Computed values

At the r2SCAN level, a silver dopant on a gallium site in InGaZnO4 [P2/m] (ordered cation arrangement, net magnetization 1 μB (q = -1), 0 μB (q = -2)) (remark: one charge would lose its carrier to a band; such energies were too low in their lab check) shows an optical ionization energy (vertical) for electron detrapping from charge -2 of 0.87 eV and an E_em for hole capture at q = -2 (vertical, if radiative) of 0.92 eV.
At the HSE06 level, ruthenium at an interstitial site in monoclinic HfO2 [P2_1/c] (total spin moment of 1 μB in the -1 charge state and 0 μB in the -2 charge state) (remark: one charge is never the lowest (negative U); such energies were too low in their lab check) shows an optical ionization energy (vertical) for electron detrapping from charge -2 of 1.95 eV.
At the HSE06 level, W on Sn's site in rutile SnO2 [P42/mnm] (net spin 0 μB at charge +2 and 1 μB at charge +1) (remark: such energies were too low in their lab check) shows an optical ionization energy (vertical) for electron detrapping from charge +1 of 1.71 eV and an E_em for hole capture at q = +1 (vertical, if radiative) of 1.16 eV.
According to DD-r2SCAN, a substitutional iron impurity in diamond-cubic Ge [Fd-3m] (total spin moment of 5 μB in the -1 charge state and 4 μB in the -2 charge state) (remark: such values missed their lab check) has an optical ionization energy (vertical) for electron detrapping from charge -2 of 0.14 eV, an E_em for hole capture at q = -2 (vertical, if radiative) of 0.57 eV and a vertical photoionisation energy for hole release from charge state -1 of 0.66 eV.
According to HSE06, an iron dopant on a gallium site in monoclinic Ga2O3 (6-fold O-coordinated Ga site, mean distance 2.00 Å, total magnetic moment 4 μB for q = +1 and 5 μB for q = 0) (remark: the spin is unsure; the host also self-traps holes; such energies were too low in their lab check) has a vertical photoionisation energy for hole release from charge state +1 of 1.83 eV.
According to DD-r2SCAN, a niobium dopant on a gallium site in α-GaN (total spin moment of 1 μB in the +1 charge state and 2 μB in the 0 charge state) (remark: such values missed their lab check) has an optical ionization energy (vertical) for electron detrapping from charge 0 of 1.17 eV and an E_em for hole capture at q = 0 (vertical, if radiative) of 2.52 eV.
At the r2SCAN level, a bromine dopant on an oxygen site in low quartz (SiO2) (total spin moment of 0 μB in the +1 charge state and 1 μB in the 0 charge state) (remark: such energies were too low in their lab check) shows an optical ionization energy (vertical) for electron detrapping from charge 0 of 5.11 eV and an E_em for hole capture at q = 0 (vertical, if radiative) of 1.49 eV.
At the HSE06 level, a silicon-site vacancy in sinoite (Si2N2O) (μ_tot(q = -2) = 0 μB, μ_tot(q = -3) = 1 μB, q = -2 in a metastable atomic configuration) (remark: a lower electronic state was found; such energies were too low in their lab check) shows an optical ionization energy (vertical) for electron detrapping from charge -3 of 4.96 eV and an E_em for hole capture at q = -3 (vertical, if radiative) of 1.64 eV.
According to r2SCAN, interstitial Rh in α-Al2O3 [R-3c] (net spin 0 μB at charge -1 and 1 μB at charge -2) (remark: the same atoms are lower as another defect; such energies were too low in their lab check) has an optical ionization energy (vertical) for electron detrapping from charge -2 of 1.95 eV and an E_em for hole capture at q = -2 (vertical, if radiative) of 5.20 eV.
According to DD-r2SCAN, a cobalt dopant on a hafnium site in ordered Hf0.5Zr0.5O2 [Pc] (μ_tot(q = +1) = 2 μB, μ_tot(q = 0) = 3 μB, q = 0 in a metastable atomic configuration) (remark: the same atoms are lower as another defect; the host also self-traps holes; such values missed their lab check) has a vertical photoionisation energy for hole release from charge state +1 of 2.36 eV.
At the HISS level, a complex of a substitutional sulfur impurity and chlorine at an interstitial site in c-Si (total spin moment of 0 μB in the +1 charge state and 1 μB in the 0 charge state) (remark: it has rearranged away from the named sites; such values missed their lab check) shows an optical ionization energy (vertical) for electron detrapping from charge 0 of 0.73 eV and an E_em for hole capture at q = 0 (vertical, if radiative) of 0.69 eV.
According to DD-r2SCAN, a vacancy of O in hexagonal La2O3 [P-3m1] (on the O site with 6 La neighbours at a mean 2.73 Å, net spin 0 μB at charge 0 and 1 μB at charge -1) (remark: one charge is never the lowest (negative U); such values missed their lab check) has an optical ionization energy (vertical) for electron detrapping from charge -1 of 1.49 eV.